Relaxed structures from a DFT study of these cases:
- the reaction Zr* + F* + CH3COOH(g) → Zr(CH3COO)* + HF(g) at a top Zr atom (originally bonded to 6 F; already out on the surface, 6.4 Å from its lattice site) on fluorinated monoclinic ZrO2(-111), with 18.0 F per nm²
- the reaction Zr(CH3COO)* + 3 F* → Zr vacancy + ZrF3(CH3COO)(g) at a top Zr atom (originally bonded to 6 F; already out on the surface, 6.4 Å from its lattice site) on fluorinated monoclinic ZrO2(-111), with 18.0 F per nm²
- the reaction Zr* + 4 F* → Zr vacancy + ZrF4(g) at a top Zr atom (originally bonded to 6 F; already out on the surface, 6.4 Å from its lattice site) on fluorinated monoclinic ZrO2(-111), with 18.0 F per nm²
- the reaction Zr* + 4 F* + CH3COOH(g) → Zr vacancy + ZrF3(CH3COO)(g) + HF(g) at a top Zr atom (originally bonded to 6 F; already out on the surface, 6.4 Å from its lattice site) on fluorinated monoclinic ZrO2(-111), with 18.0 F per nm²
- a top Zr atom (originally bonded to 6 F; already out on the surface, 6.4 Å from its lattice site) carrying 1 CH3COO (the surface has 1 F fewer) on fluorinated monoclinic ZrO2(-111), with 18.0 F per nm²

They can include metastable forms and reference structures, such as a clean host or a free molecule. Learned potentials proposed many of the starting structures, and made any amorphous part.

A slab (C2F47H3O50Zr36), relaxed in r2SCAN+rVV10 with the first 48 atoms held:
138
Lattice="11.9703 0 0 -4.9808 11.1149 0 0 0 30" pbc="T T F"
F 9.416 1.998 6.005
F 3.769 5.708 6.004
F -1.879 9.416 6
F 6.556 1.361 6.582
F 0.907 5.067 6.582
F 7.224 8.771 6.582
F 2.499 2.951 6.812
F 8.819 6.657 6.812
F 3.168 10.36 6.813
F -0.054 2.424 6.918
F 6.268 6.127 6.92
F 0.618 9.832 6.919
F 1.662 0.015 7.116
F 7.983 3.722 7.116
F 2.332 7.427 7.116
F 10.669 0.321 7.457
F 5.018 4.027 7.457
F -0.633 7.733 7.457
Zr 9.733 2.516 7.792
Zr 4.082 6.221 7.793
Zr -1.568 9.925 7.79
O 4.276 0.652 7.855
O -1.375 4.358 7.854
O 4.945 8.062 7.856
Zr 6.382 0.217 8.083
Zr 0.73 3.923 8.081
Zr 7.05 7.628 8.082
Zr 3.832 2.529 8.253
Zr -1.818 6.235 8.253
Zr 4.502 9.94 8.254
F 8.421 0.907 8.529
F 2.77 4.612 8.528
F -2.88 8.319 8.529
Zr 0.496 0.382 8.725
Zr 6.815 4.087 8.724
Zr 1.165 7.793 8.724
F 1.828 2.098 8.913
F 8.149 5.802 8.914
F 2.499 9.507 8.915
O 5.924 2.207 8.965
O 0.273 5.912 8.964
O 6.593 9.617 8.966
O -0.662 2.122 9.224
O 5.658 5.827 9.225
O 0.008 9.533 9.225
O 8.57 3.279 9.473
O 2.92 6.984 9.473
O -2.73 10.69 9.473
O 3.849 2.917 10.207
O -1.81 6.66 10.204
O 4.51 10.351 10.229
O 1.011 3.94 10.516
O 7.297 7.681 10.53
O 6.68 0.235 10.567
O 0.22 0.29 10.844
O 6.544 3.973 10.837
O 0.883 7.681 10.83
Zr 5.584 2 11.123
Zr -0.123 5.736 11.152
Zr 6.189 9.447 11.193
Zr -0.287 2.355 11.313
O -1.392 4.162 11.291
Zr 6.022 6.067 11.324
Zr 0.39 9.754 11.34
O 4.275 0.447 11.373
O 9.716 1.751 11.438
O 4.899 7.863 11.365
Zr 8.626 3.554 11.547
O 4.03 5.41 11.507
Zr 2.944 7.219 11.517
O -1.602 9.142 11.492
Zr -2.694 10.932 11.537
Zr 2.77 3.85 11.731
Zr -2.885 7.601 11.748
Zr 8.48 0.176 11.83
O 1.796 1.889 12.048
O 8.057 5.64 11.976
O 2.44 9.252 12.046
O 7.341 1.977 12.418
O 1.622 5.64 12.397
O -3.993 9.396 12.391
O 4.534 2.947 12.685
O -1.154 6.676 12.726
O 5.122 10.356 12.796
O -0.221 2.621 13.403
O 5.957 6.201 13.378
O 0.306 9.758 13.419
O 9.133 4.055 13.63
O 2.659 0.028 13.656
O 3.209 7.311 13.662
O 2.462 3.662 13.897
O -3.295 7.405 13.862
O 2.86 10.969 13.878
F 0.11 0.147 14.093
O 9.462 1.631 14.092
Zr 1.529 1.766 14.149
F 6.578 3.723 14.06
Zr 7.768 5.544 14.093
Zr 2.105 9.096 14.135
F 5.51 1.115 14.269
F 6.236 8.509 14.3
F -0.174 5.017 14.484
F 0.753 7.371 14.537
Zr 4.546 3.305 14.621
Zr 2.061 5.62 14.646
Zr 7.542 1.799 14.693
Zr -1.347 6.97 14.739
Zr -3.824 9.357 14.826
Zr 5.014 10.95 14.831
Zr -1.409 3.222 15.023
O 4.098 5.159 15.076
O -1.679 8.891 15.125
Zr -0.809 10.693 15.102
Zr 4.891 7.07 15.157
F 3.986 9.175 15.294
F 3.339 1.833 15.41
F 9.238 5.687 15.584
F 0.681 2.65 15.728
F 6.594 5.855 15.754
F 1.09 9.767 15.775
F 8.555 3.126 15.93
F -3.033 10.918 15.936
F 5.922 2.638 16.041
F 2.819 7.117 15.985
F 6.444 10.108 16.049
F 8.294 0.518 16.132
F 10.689 1.407 16.097
F 8.072 8.152 16.297
F 1.699 4.864 16.361
O -0.606 6.44 16.654
F 4.421 0.093 16.913
O -1.076 4.264 16.873
F 5.227 7.583 16.942
C -0.663 5.36 17.34
C -0.226 5.437 18.759
H 0.806 5.79 18.776
H -0.306 4.469 19.243
H -0.833 6.18 19.278

A slab (C2F47H3O50Zr36), relaxed in r2SCAN+rVV10 with the first 48 atoms held:
138
Lattice="11.9703 0 0 -4.9808 11.1149 0 0 0 30" pbc="T T F"
F 9.416 1.998 6.005
F 3.769 5.708 6.004
F -1.879 9.416 6
F 6.556 1.361 6.582
F 0.907 5.067 6.582
F 7.224 8.771 6.582
F 2.499 2.951 6.812
F 8.819 6.657 6.812
F 3.168 10.36 6.813
F -0.054 2.424 6.918
F 6.268 6.127 6.92
F 0.618 9.832 6.919
F 1.662 0.015 7.116
F 7.983 3.722 7.116
F 2.332 7.427 7.116
F 10.669 0.321 7.457
F 5.018 4.027 7.457
F -0.633 7.733 7.457
Zr 9.733 2.516 7.792
Zr 4.082 6.221 7.793
Zr -1.568 9.925 7.79
O 4.276 0.652 7.855
O -1.375 4.358 7.854
O 4.945 8.062 7.856
Zr 6.382 0.217 8.083
Zr 0.73 3.923 8.081
Zr 7.05 7.628 8.082
Zr 3.832 2.529 8.253
Zr -1.818 6.235 8.253
Zr 4.502 9.94 8.254
F 8.421 0.907 8.529
F 2.77 4.612 8.528
F -2.88 8.319 8.529
Zr 0.496 0.382 8.725
Zr 6.815 4.087 8.724
Zr 1.165 7.793 8.724
F 1.828 2.098 8.913
F 8.149 5.802 8.914
F 2.499 9.507 8.915
O 5.924 2.207 8.965
O 0.273 5.912 8.964
O 6.593 9.617 8.966
O -0.662 2.122 9.224
O 5.658 5.827 9.225
O 0.008 9.533 9.225
O 8.57 3.279 9.473
O 2.92 6.984 9.473
O -2.73 10.69 9.473
O 3.843 2.977 10.224
O -1.801 6.667 10.178
O 4.514 10.366 10.204
O 0.996 3.881 10.509
O 7.333 7.643 10.509
O 6.665 0.247 10.572
O 0.237 0.297 10.846
O 6.551 3.996 10.85
O 0.892 7.725 10.812
Zr -0.064 5.7 11.095
Zr 6.216 9.428 11.139
Zr 5.535 2.046 11.182
O 4.243 0.477 11.3
O -1.387 4.153 11.335
O 4.929 7.857 11.306
Zr -0.283 2.354 11.354
Zr 6.044 6.068 11.361
Zr 0.411 9.782 11.38
Zr 8.616 3.542 11.538
Zr 2.94 7.221 11.463
Zr -2.679 10.952 11.527
O 9.722 1.734 11.572
O 4.104 5.432 11.566
O -1.562 9.155 11.584
Zr -2.865 7.576 11.711
Zr 8.442 0.152 11.785
Zr 2.785 3.891 11.806
O 1.771 1.902 12.109
O 8.117 5.612 12.054
O 2.475 9.268 12.086
O 1.713 5.666 12.17
O 7.325 1.992 12.409
O -3.964 9.349 12.366
O -1.149 6.657 12.594
O 5.18 10.318 12.683
O 4.454 2.957 12.772
O 6.108 6.338 13.444
O 0.476 10.188 13.418
O -0.247 2.622 13.503
F 3.451 7.45 13.542
O 2.662 0.013 13.657
O 8.997 3.784 13.667
O -3.148 7.367 13.912
F 0.907 7.591 13.858
O 3.058 11.107 13.912
F 0.19 0.003 14.127
O 2.291 3.685 14.1
Zr 1.509 1.725 14.196
F 6.498 3.817 14.218
F 0.025 5.12 14.16
Zr 7.852 5.537 14.171
Zr 2.225 9.206 14.22
Zr -1.045 7.065 14.518
F 6.372 8.719 14.521
F 5.599 1.422 14.556
Zr 7.717 1.998 14.689
Zr -3.534 9.361 14.67
Zr 5.108 10.672 14.709
Zr 4.429 3.448 14.796
O 9.73 1.555 14.862
O 3.982 5.365 14.934
O -1.465 8.951 14.95
Zr -1.366 3.361 15.12
Zr -0.672 10.838 15.114
Zr 4.925 7.156 15.214
O 4.005 9.101 15.248
F 3.3 1.785 15.408
Zr 1.801 5.312 15.432
F -2.172 5.526 15.417
F 6.788 6.092 15.806
F 2.587 7.155 15.823
F 1.051 9.645 15.793
O 0.396 1.942 15.949
F 8.491 3.497 15.98
F -2.873 10.829 15.97
F 0.224 6.725 16.092
F 7.461 1.009 16.299
F 0.159 4.34 16.336
F 8.179 8.402 16.302
F 5.451 3.239 16.41
F 6.136 10.587 16.372
F 2.63 4.164 16.742
F 4.545 0.144 16.946
C -0.186 1.918 17.126
F 4.955 7.215 17.094
O 10.676 2.478 17.185
H 0.942 0.364 17.989
C 0.52 1.326 18.272
H 1.353 1.992 18.523
H -0.151 1.236 19.121

A slab (C2F47H3O50Zr36), relaxed in r2SCAN+rVV10 with the first 48 atoms held:
138
Lattice="11.9703 0 0 -4.9808 11.1149 0 0 0 30" pbc="T T F"
F 9.416 1.998 6.005
F 3.769 5.708 6.004
F -1.879 9.416 6
F 6.556 1.361 6.582
F 0.907 5.067 6.582
F 7.224 8.771 6.582
F 2.499 2.951 6.812
F 8.819 6.657 6.812
F 3.168 10.36 6.813
F -0.054 2.424 6.918
F 6.268 6.127 6.92
F 0.618 9.832 6.919
F 1.662 0.015 7.116
F 7.983 3.722 7.116
F 2.332 7.427 7.116
F 10.669 0.321 7.457
F 5.018 4.027 7.457
F -0.633 7.733 7.457
Zr 9.733 2.516 7.792
Zr 4.082 6.221 7.793
Zr -1.568 9.925 7.79
O 4.276 0.652 7.855
O -1.375 4.358 7.854
O 4.945 8.062 7.856
Zr 6.382 0.217 8.083
Zr 0.73 3.923 8.081
Zr 7.05 7.628 8.082
Zr 3.832 2.529 8.253
Zr -1.818 6.235 8.253
Zr 4.502 9.94 8.254
F 8.421 0.907 8.529
F 2.77 4.612 8.528
F -2.88 8.319 8.529
Zr 0.496 0.382 8.725
Zr 6.815 4.087 8.724
Zr 1.165 7.793 8.724
F 1.828 2.098 8.913
F 8.149 5.802 8.914
F 2.499 9.507 8.915
O 5.924 2.207 8.965
O 0.273 5.912 8.964
O 6.593 9.617 8.966
O -0.662 2.122 9.224
O 5.658 5.827 9.225
O 0.008 9.533 9.225
O 8.57 3.279 9.473
O 2.92 6.984 9.473
O -2.73 10.69 9.473
O 3.838 2.98 10.191
O -1.813 6.653 10.226
O 4.515 10.339 10.201
O 6.652 0.196 10.507
O 0.988 3.943 10.524
O 7.343 7.628 10.575
O 0.233 0.29 10.837
O 6.553 4.015 10.841
O 0.911 7.724 10.822
Zr 5.533 2.012 11.122
Zr -0.111 5.747 11.165
Zr 6.239 9.428 11.154
O 4.249 0.455 11.287
Zr -0.282 2.359 11.309
O 4.927 7.87 11.345
O -1.395 4.168 11.409
Zr 6.061 6.069 11.382
Zr 0.399 9.771 11.376
O 9.714 1.714 11.484
Zr 8.59 3.514 11.533
Zr 2.958 7.236 11.458
Zr -2.687 10.945 11.54
O 4.089 5.45 11.56
O -1.565 9.157 11.572
Zr 8.431 0.165 11.739
Zr 2.777 3.892 11.754
Zr -2.842 7.58 11.844
O 1.776 1.917 12.061
O 8.14 5.571 12.145
O 2.488 9.276 12.123
O 7.269 1.926 12.299
O 1.709 5.701 12.324
O -3.948 9.37 12.381
O 4.46 2.932 12.674
O -1.077 6.754 12.719
O 5.178 10.38 12.68
O -0.272 2.533 13.4
O 0.471 10.15 13.436
O 6.075 6.35 13.452
O 2.721 0.108 13.647
O 8.923 3.372 13.605
F 3.399 7.413 13.594
O 8.064 0.089 13.914
O 2.404 3.709 13.934
F 6.454 3.816 13.949
F 0.23 0.089 14.011
O -3.224 7.407 14.032
F 0.952 7.566 14.019
Zr 1.55 1.787 14.163
Zr 7.768 5.507 14.224
Zr 2.246 9.286 14.236
F 0.119 4.922 14.352
F 6.351 8.692 14.397
F 5.572 1.411 14.465
F -2.118 5.284 14.477
Zr 4.462 3.452 14.646
Zr 7.647 2.026 14.692
Zr 5.164 10.778 14.67
Zr -1.09 7.095 14.754
Zr -1.38 3.325 14.928
Zr 1.985 5.637 14.914
Zr -3.657 9.403 14.858
O 4.082 5.383 14.978
O -1.544 8.998 15.061
Zr -0.707 10.863 15.101
O 4.072 9.221 15.211
O 9.695 1.57 15.262
Zr 4.958 7.251 15.274
F 3.307 1.908 15.432
F 0.382 2.362 15.773
F 8.175 3.895 15.787
F 6.753 6.18 15.846
F 1.067 9.699 15.807
F 2.772 7.299 15.874
F -2.917 10.996 15.944
F 0.424 6.594 16.086
F 6.498 10.425 16.123
F 5.592 3.251 16.211
F 7.377 1.159 16.369
F 1.991 4.507 16.438
F 8.086 8.436 16.455
O -2.025 6.448 16.616
O -1.286 4.348 16.763
F 4.527 0.205 16.92
F 5.086 7.465 17.137
C -1.887 5.365 17.253
C 9.54 5.265 18.632
H 9.032 4.309 18.753
H 8.875 6.098 18.843
H -1.588 5.281 19.328

A slab (C2F47H3O50Zr36), relaxed in r2SCAN+rVV10 with the first 48 atoms held:
138
Lattice="11.9703 0 0 -4.9808 11.1149 0 0 0 30" pbc="T T F"
F 9.416 1.998 6.005
F 3.769 5.708 6.004
F -1.879 9.416 6
F 6.556 1.361 6.582
F 0.907 5.067 6.582
F 7.224 8.771 6.582
F 2.499 2.951 6.812
F 8.819 6.657 6.812
F 3.168 10.36 6.813
F -0.054 2.424 6.918
F 6.268 6.127 6.92
F 0.618 9.832 6.919
F 1.662 0.015 7.116
F 7.983 3.722 7.116
F 2.332 7.427 7.116
F 10.669 0.321 7.457
F 5.018 4.027 7.457
F -0.633 7.733 7.457
Zr 9.733 2.516 7.792
Zr 4.082 6.221 7.793
Zr -1.568 9.925 7.79
O 4.276 0.652 7.855
O -1.375 4.358 7.854
O 4.945 8.062 7.856
Zr 6.382 0.217 8.083
Zr 0.73 3.923 8.081
Zr 7.05 7.628 8.082
Zr 3.832 2.529 8.253
Zr -1.818 6.235 8.253
Zr 4.502 9.94 8.254
F 8.421 0.907 8.529
F 2.77 4.612 8.528
F -2.88 8.319 8.529
Zr 0.496 0.382 8.725
Zr 6.815 4.087 8.724
Zr 1.165 7.793 8.724
F 1.828 2.098 8.913
F 8.149 5.802 8.914
F 2.499 9.507 8.915
O 5.924 2.207 8.965
O 0.273 5.912 8.964
O 6.593 9.617 8.966
O -0.662 2.122 9.224
O 5.658 5.827 9.225
O 0.008 9.533 9.225
O 8.57 3.279 9.473
O 2.92 6.984 9.473
O -2.73 10.69 9.473
O 3.831 2.967 10.19
O -1.814 6.63 10.224
O 4.511 10.342 10.201
O 6.63 0.196 10.462
O 0.996 3.95 10.536
O 7.33 7.631 10.572
O 0.222 0.299 10.832
O 6.543 4.012 10.841
O 0.915 7.709 10.828
Zr 5.556 1.99 11.083
Zr -0.116 5.76 11.177
Zr 6.207 9.439 11.159
O 4.25 0.452 11.327
Zr -0.295 2.367 11.313
Zr 0.367 9.761 11.319
O -1.4 4.181 11.422
Zr 6.075 6.056 11.411
O 4.926 7.862 11.358
O 9.724 1.712 11.464
Zr 2.977 7.246 11.53
O -1.619 9.166 11.489
Zr -2.704 10.96 11.521
Zr 8.575 3.524 11.567
O 4.092 5.437 11.618
Zr 8.428 0.181 11.735
Zr 2.771 3.864 11.741
Zr -2.855 7.585 11.783
O 1.773 1.901 12.076
O 2.445 9.329 12.051
O 8.12 5.564 12.173
O 7.252 1.895 12.265
O 1.69 5.684 12.385
O -3.994 9.411 12.379
O 4.483 2.902 12.647
O -1.006 6.863 12.709
O 5.133 10.379 12.698
O -0.236 2.603 13.411
O 0.352 9.918 13.416
O 6.135 6.463 13.491
O 2.674 0.041 13.649
O 8.925 3.2 13.591
O 3.23 7.468 13.701
O 8.034 0.045 13.933
O 2.44 3.657 13.913
F 6.508 3.881 13.88
O -3.245 7.483 13.873
F 0.125 0.13 14.056
F -2.076 5.187 14.102
Zr 2.134 9.254 14.121
Zr 1.541 1.773 14.206
F 5.579 1.249 14.353
Zr 7.805 5.585 14.357
F 6.18 8.818 14.447
F 0.138 5.05 14.482
Zr 4.537 3.363 14.562
F 0.836 7.499 14.579
Zr 2.12 5.684 14.673
Zr -3.67 9.45 14.683
Zr 5.091 10.824 14.718
Zr 7.613 2.025 14.78
Zr -1.278 7.043 14.758
Zr -1.385 3.343 14.919
O 4.161 5.255 14.877
O -1.626 8.99 15.132
Zr -0.742 10.806 15.135
Zr 4.911 7.169 15.19
O 9.717 1.578 15.277
F 3.372 1.866 15.423
F 3.886 9.274 15.428
F 0.384 2.361 15.784
F 8.326 3.847 15.777
F 1.1 9.854 15.78
F 6.499 5.893 15.88
F 9.071 6.324 15.937
F -3.09 11.093 15.863
F 5.897 2.971 16.004
F 2.913 7.037 16.081
F 1.892 4.687 16.318
F 7.922 8.558 16.297
F 6.19 10.557 16.28
F 7.52 0.996 16.391
O -0.42 6.457 16.619
O -1.118 4.356 16.748
F 5.273 7.75 16.948
F 4.35 0.072 16.982
C -0.591 5.379 17.273
C -0.183 5.349 18.699
H 0.778 5.849 18.806
H -0.144 4.33 19.07
H -0.92 5.921 19.269

A slab (C2F47H3O50Zr36), relaxed in r2SCAN+rVV10 with the first 48 atoms held:
138
Lattice="11.9703 0 0 -4.9808 11.1149 0 0 0 30" pbc="T T F"
F 9.416 1.998 6.005
F 3.769 5.708 6.004
F -1.879 9.416 6
F 6.556 1.361 6.582
F 0.907 5.067 6.582
F 7.224 8.771 6.582
F 2.499 2.951 6.812
F 8.819 6.657 6.812
F 3.168 10.36 6.813
F -0.054 2.424 6.918
F 6.268 6.127 6.92
F 0.618 9.832 6.919
F 1.662 0.015 7.116
F 7.983 3.722 7.116
F 2.332 7.427 7.116
F 10.669 0.321 7.457
F 5.018 4.027 7.457
F -0.633 7.733 7.457
Zr 9.733 2.516 7.792
Zr 4.082 6.221 7.793
Zr -1.568 9.925 7.79
O 4.276 0.652 7.855
O -1.375 4.358 7.854
O 4.945 8.062 7.856
Zr 6.382 0.217 8.083
Zr 0.73 3.923 8.081
Zr 7.05 7.628 8.082
Zr 3.832 2.529 8.253
Zr -1.818 6.235 8.253
Zr 4.502 9.94 8.254
F 8.421 0.907 8.529
F 2.77 4.612 8.528
F -2.88 8.319 8.529
Zr 0.496 0.382 8.725
Zr 6.815 4.087 8.724
Zr 1.165 7.793 8.724
F 1.828 2.098 8.913
F 8.149 5.802 8.914
F 2.499 9.507 8.915
O 5.924 2.207 8.965
O 0.273 5.912 8.964
O 6.593 9.617 8.966
O -0.662 2.122 9.224
O 5.658 5.827 9.225
O 0.008 9.533 9.225
O 8.57 3.279 9.473
O 2.92 6.984 9.473
O -2.73 10.69 9.473
O 3.843 2.98 10.205
O -1.807 6.648 10.2
O 4.53 10.407 10.196
O 6.66 0.26 10.546
O 1.006 3.917 10.526
O 7.35 7.631 10.551
O 0.232 0.303 10.819
O 6.554 4.009 10.828
O 0.892 7.714 10.837
Zr -0.061 5.725 11.136
Zr 6.195 9.425 11.131
Zr 5.534 2.05 11.162
O 4.928 7.853 11.21
O 4.246 0.454 11.272
Zr -0.273 2.354 11.286
O -1.388 4.155 11.331
Zr 6.05 6.065 11.396
Zr 0.395 9.775 11.357
Zr 8.611 3.563 11.484
Zr -2.672 10.974 11.493
O 9.753 1.747 11.621
O 4.116 5.434 11.648
Zr 2.967 7.255 11.554
O -1.584 9.146 11.601
Zr 8.431 0.17 11.766
Zr 2.79 3.88 11.82
Zr -2.871 7.542 11.765
O 2.447 9.348 12.024
O 1.76 1.889 12.097
O 8.11 5.565 12.142
O 1.704 5.681 12.299
O -3.974 9.401 12.342
O 7.356 2.007 12.36
O 4.418 2.841 12.698
O -1.166 6.63 12.657
O 5.157 10.268 12.695
F -0.215 2.654 13.378
O 0.484 10.118 13.427
O 6.119 6.538 13.458
F 8.974 3.705 13.628
O 3.48 7.661 13.573
O -2.271 11.094 13.656
O 8.12 0.077 13.925
O -3.234 7.47 13.927
O 2.372 3.717 13.992
F 0.881 7.562 13.974
O 6.443 3.867 14.091
O 0.205 0.165 14.153
Zr 1.515 1.725 14.202
Zr 2.258 9.243 14.16
F -0.007 5.092 14.319
Zr 7.712 5.448 14.308
Zr -3.516 9.513 14.427
F 5.659 1.382 14.564
Zr 7.72 2.151 14.646
Zr -1.155 6.971 14.619
Zr 5.252 10.964 14.647
Zr 4.529 3.469 14.705
F 6.472 8.921 14.944
O 4.01 5.394 15.017
Zr 1.861 5.63 14.987
O -1.508 8.932 15.032
Zr 4.884 7.216 15.112
Zr -0.646 10.789 15.134
O 9.717 1.714 15.151
F 3.32 1.739 15.33
F -2.457 5.671 15.446
F 4.068 9.381 15.407
F 2.626 7.398 15.815
F 1.146 9.747 15.801
F 0.514 2.25 15.92
F 8.054 3.73 15.901
F 6.739 6.264 15.866
F -3.02 10.692 16.009
F 0.188 6.662 16.127
O 7.314 1.167 16.47
F 5.203 3.175 16.486
F 1.861 4.584 16.549
F 10.876 0.001 16.613
F 4.451 0.047 16.992
F 4.956 7.56 16.985
Zr 10.709 2.163 17.092
F -1.245 4.05 17.181
C 7.701 1.313 17.67
O 8.854 1.76 17.949
H 5.853 1.508 18.639
F -0.275 1.691 18.634
H 1.513 11.003 18.633
C 6.774 0.936 18.761
H 7.224 1.105 19.733

A slab (C2F47H3O50Zr36), relaxed in r2SCAN+rVV10 with the first 48 atoms held:
138
Lattice="11.9703 0 0 -4.9808 11.1149 0 0 0 30" pbc="T T F"
F 9.416 1.998 6.005
F 3.769 5.708 6.004
F -1.879 9.416 6
F 6.556 1.361 6.582
F 0.907 5.067 6.582
F 7.224 8.771 6.582
F 2.499 2.951 6.812
F 8.819 6.657 6.812
F 3.168 10.36 6.813
F -0.054 2.424 6.918
F 6.268 6.127 6.92
F 0.618 9.832 6.919
F 1.662 0.015 7.116
F 7.983 3.722 7.116
F 2.332 7.427 7.116
F 10.669 0.321 7.457
F 5.018 4.027 7.457
F -0.633 7.733 7.457
Zr 9.733 2.516 7.792
Zr 4.082 6.221 7.793
Zr -1.568 9.925 7.79
O 4.276 0.652 7.855
O -1.375 4.358 7.854
O 4.945 8.062 7.856
Zr 6.382 0.217 8.083
Zr 0.73 3.923 8.081
Zr 7.05 7.628 8.082
Zr 3.832 2.529 8.253
Zr -1.818 6.235 8.253
Zr 4.502 9.94 8.254
F 8.421 0.907 8.529
F 2.77 4.612 8.528
F -2.88 8.319 8.529
Zr 0.496 0.382 8.725
Zr 6.815 4.087 8.724
Zr 1.165 7.793 8.724
F 1.828 2.098 8.913
F 8.149 5.802 8.914
F 2.499 9.507 8.915
O 5.924 2.207 8.965
O 0.273 5.912 8.964
O 6.593 9.617 8.966
O -0.662 2.122 9.224
O 5.658 5.827 9.225
O 0.008 9.533 9.225
O 8.57 3.279 9.473
O 2.92 6.984 9.473
O -2.73 10.69 9.473
O 3.848 2.946 10.199
O -1.817 6.647 10.217
O 4.528 10.374 10.2
O 6.681 0.241 10.539
O 0.996 3.937 10.524
O 7.33 7.647 10.573
O 0.225 0.303 10.831
O 6.548 3.998 10.823
O 0.881 7.69 10.838
Zr 5.58 2 11.102
Zr -0.123 5.74 11.156
Zr 6.205 9.449 11.184
O 4.26 0.458 11.278
Zr -0.277 2.346 11.298
O 4.904 7.859 11.278
O -1.403 4.157 11.353
Zr 6.029 6.075 11.363
Zr 0.386 9.771 11.356
O 9.74 1.758 11.533
Zr 8.609 3.556 11.492
Zr 2.96 7.244 11.513
O 4.061 5.413 11.597
O -1.578 9.145 11.578
Zr -2.686 10.975 11.556
Zr 8.473 0.155 11.78
Zr 2.759 3.831 11.759
Zr -2.875 7.589 11.799
O 2.452 9.278 12.025
O 1.761 1.893 12.097
O 8.08 5.59 12.093
O 7.354 2.013 12.375
O 1.644 5.664 12.38
O -3.969 9.417 12.381
O 4.515 2.88 12.647
O -1.149 6.624 12.739
O 5.143 10.312 12.712
F -0.114 2.795 13.354
O 6.038 6.452 13.425
O 0.44 10.081 13.408
O 3.26 7.383 13.637
O 2.74 0.092 13.671
F 8.877 3.803 13.667
O 3.012 11.094 13.836
O 2.481 3.725 13.899
O -3.247 7.456 13.916
Zr 2.162 9.231 14.135
O 0.153 0.202 14.249
Zr 7.684 5.535 14.203
Zr 1.463 1.705 14.305
F 9.79 1.728 14.27
F 0.786 7.517 14.297
O 6.519 3.846 14.357
Zr 4.595 3.314 14.549
Zr 2.138 5.712 14.544
Zr 7.618 1.991 14.627
F 6.247 8.841 14.602
F 0.043 5.131 14.692
Zr -1.277 7.048 14.727
Zr -3.613 9.526 14.677
Zr 5.162 10.929 14.8
O 5.686 1.465 14.888
O -1.513 8.997 15.021
O 4.137 5.26 15.084
Zr 4.885 7.181 15.221
Zr -0.659 10.909 15.194
F 3.965 9.237 15.317
F 3.301 1.943 15.496
F 9.407 5.595 15.482
F 6.701 6.208 15.849
F 1.151 9.816 15.794
F 0.625 2.661 15.894
F 2.711 7.219 15.922
F -2.915 11.051 15.948
F 8.525 0.701 16.06
O 8.014 3.179 16.347
F 8.113 8.581 16.314
F 1.786 4.952 16.444
F -0.394 6.568 16.549
F 5.963 10.715 16.521
O 10.173 3.177 16.728
F 4.416 0.036 17.07
Zr -0.154 4.412 17.09
F 5.038 7.577 17.058
C 8.987 3.118 17.167
F -1.286 5.15 18.431
F 0.815 3.551 18.451
C 8.691 2.95 18.609
H 8.227 1.968 18.733
H 7.96 3.7 18.913
H 9.586 3.024 19.217
